Task: estimate the GGA-PBEsol result for Cd2Hg4Zn6Te9Se3 (Fmm2).
Answer: energy of mixing from CdHg2Zn3Se6 and CdHg2Zn3Te6 in the Pmm2 structure 2.802 meV/atom